{"formula": "PtSeTe", "sg": "No. 156", "xc": "rVV10", "remark": "without LO-TO splitting", "ω_max(Γ) [cm-1]": 178}